DFT results

NH4Na2Tl3Be2InAlF14 in P1 by r2SCAN+rVV10 -> net magnetization 0.00 μB/atom
Ga₄Ge₃N₄O₈Si in P2, temperature: 300, bands: hse06, carriers: electrons, doping: 19 by perturbation theory (r2SCAN) -> ion-clamped dielectric constant passed to AMSET 4.4
Au₆Ge₃P₁₂Si₆Sn in R3m, (101̄0) surface plane by r2SCAN meta-GGA (remark: may be polar) -> surface formation energy 0.85 J/m^2
BaBiKNbO₆ in F4̄3m by r2SCAN meta-GGA -> net magnetization 0.00 μB/atom
Bi2Ti2O7 in P212121 by r2SCANh -> enthalpy of formation -2.41 eV/atom
rhodium sesquioxide(II) by r2SCAN meta-GGA -> mass per unit volume 8.31 g cm⁻³, decomposition energy ΔEd (compound minus competing phases) -33 meV atom⁻¹, energy of cohesion 4.76 eV/atom [measured: density 8.36 g/cm³ (II, orthorhombic Pbna, 298 K, X-ray density)]
CrNbO₄ (chromium orthoniobate) in I4̄m2 by a learned potential, harmonic, on a structure that the potential relaxed and DFT didn't -> lowest Γ-point optical phonon frequency from a machine-learned potential (negative if imaginary) 83 1/cm, MLIP highest zone-center phonon frequency without the non-analytical correction 651 1/cm, minimum phonon frequency over cell-doubling q-points with a machine-learned interatomic potential (negative values denote imaginary frequencies) 30 1/cm, frequency of the most unstable phonon mode with a machine-learned interatomic potential (negative, or 0 if all modes are stable) 0 1/cm, phonon ω_max (MLIP) 905 1/cm, average phonon frequency from a machine-learning interatomic potential 398 1/cm
Cd₃STe₂ in Cmc2₁ by G0W0 with spin-orbit coupling -> theoretical band gap 1.74 eV
Br₂CdGe₂Te₂ in P3̄m1 by HSE06 hybrid DFT -> theoretical minimum direct band gap 1.05 eV
Se₃SnY in Imm2 by r2SCAN, from the optical spectrum -> free-carrier plasma energy 2.27 eV
TiNb2Se in P4/nmm by r2SCAN meta-GGA -> mass per unit volume 6.87 g cm⁻³, decomposition energy ΔEd (compound minus competing phases) 16 meV atom⁻¹, energy of cohesion 5.66 eV/atom, electronic density of states at the Fermi level N(EF) 0.73 per eV per atom
Se₄Tl₃V in I4̄3m by r2SCAN meta-GGA -> net magnetization 0.00 μB/atom
BBeCo in Cmcm by DFT (PBEsol) -> bulk modulus B 231 GPa
Fe₃Rh in I4/mmm by revTPSS -> enthalpy of formation 0.06 eV/atom
F₃LiMn in R3̄ by r2SCAN+U -> bulk modulus B 65 GPa
BaAgCuSiSe4 in Cc by r2SCAN meta-GGA -> enthalpy of formation -0.92 eV/atom